At the B3LYP-D4/C-PCM level, the third transition state in the aqueous cleavage of the Sn-O bond of Sn(OH)3-OSi(OH)3 (a cluster model of a silicate of Sn) by HCl (3 further explicit waters, etchant at 1 mol/L, its parts already together, a path on which the metal first binds the new group; at this point: Sn-O breaks) shows a r(Sn–O_leaving) of 3.160 Å and an imag. freq. (abs. value) of 54 cm⁻¹. At the transition-state theory on r2SCAN+rVV10 level, MoCl5 adsorbed on clean Ir(111) (in-plane cell area 1.02 nm²) shows an Arrhenius activation energy Ea,des for desorption of the intact molecule, T = 250 °C of 4.05 eV, a log10(A_des / s⁻¹) for molecular desorption at 250 °C of 19.0, a common logarithm of k_des in s⁻¹ for the molecularly adsorbed species leaving intact at 150 °C of -29.2, a common logarithm of k_des in s⁻¹ for the molecularly adsorbed species leaving intact at 250 °C of -20.0, a common logarithm of k_des in s⁻¹ for the molecularly adsorbed species leaving intact at 350 °C of -13.7 and a common logarithm of k_des in s⁻¹ for the molecularly adsorbed species leaving intact at 450 °C of -9.2. At the HSE level, V_O defect in amorphous In-Ga-Zn oxide, In/Ga/Zn = 5/1/3 (mean over 4 sampled sites, local environment of O: 2 In + 2 Zn) (remark: a learned potential made the glass; not checked against measurements; the RPA puts such levels lower in energy; leaves out sites that trap nothing; some of its traps are shallow in r2SCAN, and may ionise in a larger cell) shows a (+2/0) charge transition level below the conduction band minimum, after any downhill hop in each charge state of -0.61 eV and a depth of the +2/0 charge-transition level below the conduction-band minimum, same site for both charge states of -0.33 eV. At the r²SCAN level, a Ga atom (with a share of the trapped electrons; neighbours O at 1.86, 1.89 and 1.91 Å; nearest metal Ga at 2.71 Å; 1.53 Å from the defect) at an O vacancy (charge 0; the missing O was bonded to 1 In, 2 Ga and 1 Zn; nearest metals Ga at 1.5 Å, Ga at 1.7 Å, Zn at 2.2 Å, In at 2.4 Å and Ga at 3.5 Å) in amorphous InGaZnO4 (remark: a learned potential made the glass) shows an increase in s-electron count within the atomic sphere relative to the same atom without the defect of 0.07. According to ωB97X-D3(BJ), the gas-phase oxidative addition Ru(C2H5)Cp(CO) + HCl → RuH(C2H5)CpCl(CO) (remark: a species has a lower, rearranged form) has a S(products) − S(reactants) at 298 K and 1 bar of -146.3 J/(mol K) and a ΔZPE of reaction of 14.4 kJ/mol. According to B3LYP-D4/C-PCM with 12 explicit outer waters, aqueous [SnF(OH)5]²⁻ (octahedral, singlet) has an average tin–fluorine bond length of 2.064 Å, an average Sn–O(hydroxide) bond length of 2.082 Å, a H-bond count with outer waters (solute as donor) of 4 and a number of H-bonds accepted by the solute from the outer waters of 10. According to optB88-vdW on rev-vdW-DF2 geometries, an ordered monolayer of the alkyne C10H18 (R-C≡CH → RCC* + ½ H2, R = octyl) on clean Cu(100) (molecules packed at 5.26 per nm², 2 to a cell) (remark: this kind of calculation missed its lab check; such changes were mostly too negative; noisy by about 0.05 eV) has a work function difference (coated minus uncoated) of -1.89 eV. According to harmonic transition-state theory on rev-vdW-DF2, the elementary step C₂H₆* → 2CH₃* on the Ru(0001) surface (remark: this method missed its lab check on barriers) has a decadic logarithm of the forward rate coefficient in s⁻¹ at 200 °C of -8.2, a decadic logarithm of the forward rate coefficient in s⁻¹ at 300 °C of -4.7, a decadic logarithm of the forward rate coefficient in s⁻¹ at 400 °C of -2.3, a log10 of the reverse rate constant in s⁻¹ at 300 °C, per site at unit coverages of -8.8 and a common logarithm of the reaction probability per molecule striking the surface from the gas at 300 °C of -16.7.